According to r2SCAN meta-GGA, Sr$_{2}$PdAl$_{6}$ [No. 164] has a worst-axis ρ$_{0λ}$ of 18.4 ×10⁻¹⁶ Ω m². According to r2SCAN meta-GGA, TbNiGe [Pnma] has a reflectivity (450 nm) of 41 %, a reflectivity (550 nm) of 43 %, a reflectivity (633 nm) of 45 % and a reflectivity (650 nm) of 46 %. According to r2SCAN meta-GGA, La$_{3}$Ni$_{7}$Zn$_{2}$ [No. 166] has a lanthanum 5d density of states at the Fermi energy per eV per lanthanum atom of 0.59, a lanthanum 4f density of states at the Fermi energy per eV per lanthanum atom of 0.090, a nickel 3d density of states at the Fermi energy per eV per nickel atom of 0.45 and a zinc 3d density of states at the Fermi energy per eV per zinc atom of 0.014. At the r2SCAN+U level, SrCaMnTiO$_{6}$ [No. 99] shows a ratio of bulk modulus to shear modulus of 1.58, a compressional wave velocity of 8.36 km s⁻¹, a transverse acoustic velocity of 4.90 km s⁻¹, a Debye velocity of 5.43 km s⁻¹, a T$_{D}$ of 723 K and a minimum lattice contribution to the thermal conductivity of 2.0 W m⁻¹ K⁻¹. According to r2SCAN meta-GGA, Ba$_{2}$PbF$_{8}$ [No. 8] has a principal EFG component V$_{zz}$ at the Ba site of -11.0 ×10²¹ V/m², an EFG asymmetry (Ba) of 0.39, an unsigned quadrupole coupling constant (QCC) of Ba of 63.0 MHz, a highest ν$_{NQR}$(Ba) of 32.3 MHz, a principal EFG component V$_{zz}$ at the Pb site of 27.1 ×10²¹ V/m² and an EFG asymmetry (Pb) of 0.04. At the r2SCAN meta-GGA level, Sr$_{2}$CuGa$_{7}$ [No. 115] shows an average Bader volume of Sr of 18.9 Å3, an average Bader volume of Cu of 18.1 Å3 and an average Bader volume of Ga of 20.9 Å3. At the r2SCAN+rVV10 level, Li$_{4}$Ba$_{3}$Bi$_{4}$ [No. 71] shows a perceptual lightness L* of 69, an a* value of -2, a b* of -6 and a CIELAB chroma C* of 6. According to r2SCAN meta-GGA, Ba$_{2}$AgIn$_{3}$Ge$_{4}$ [No. 115] has an electron occupation of the 5p subshell per barium atom of 6.0, a normalized first moment of the occupied Ba 5p projected density of states about E$_{F}$ of -14.23 eV, an electron occupation of the 4d subshell per silver atom of 9.8, a normalized first moment of the occupied Ag 4d projected density of states about E$_{F}$ of -4.81 eV, an electron occupation of the 5s subshell per indium atom of 1.1 and a normalized first moment of the occupied In 5s projected density of states about E$_{F}$ of -6.29 eV. At the r2SCAN+SOC level, Na2LaSbS4 [Imma] shows a SOC-induced valence-band spin splitting of 0.00 meV, a valence-band linear Rashba/Dresselhaus spin-splitting coefficient of 0.00 eV Å, a spin-splitting energy ΔE (CB) of 0.00 meV and a conduction band spin splitting parameter α$_{c}$ of 0.00 eV Å. According to r2SCAN meta-GGA, EuCu$_{2}$Ge$_{2}$ [No. 139] has a perceptual lightness L* of 73, an a* value of 1, a b* of 5 and a CIELAB chroma C* of 5. At the r2SCAN+rVV10 shifted to the HSE06 gap level, C8H17NSSi [P-1] shows a n$_{∞}$ of 1.68, an electronic contribution to the dielectric constant of 2.83, a real refractive index (589 nm) of 1.72, a long-wavelength birefringence of 0.139, a Δn(589 nm) of 0.169 and a ν$_{d}$ of 25. At the r2SCAN meta-GGA level, Chevrel-phase BaMo$_{6}$Se$_{8}$ shows a heat of formation of -0.87 eV atom⁻¹. According to r2SCAN meta-GGA, CaMgCu [P21/c] has a spectral extent of optical hyperbolicity of 0.00 eV and an average interband dielectric loss factor ε″ over the 800–2500 nm band of 42. At the r2SCAN meta-GGA level, K$_{2}$UGeO$_{6}$ [No. 84] shows a hole effective mass in the ab plane of 3.5 m0 and a m*$_{h}$,∥c of 11 m0. At the r2SCAN meta-GGA level, K$_{2}$CoPt$_{2}$S$_{4}$ [No. 12] shows a separation of the two highest valence bands in the VBM spin channel of 0.34 eV. According to r2SCAN meta-GGA, Y$_{2}$Cu [No. 12] has an yttrium 4d density of states at the Fermi energy per eV per yttrium atom of 0.92 and a copper 3d density of states at the Fermi energy per eV per copper atom of 0.072.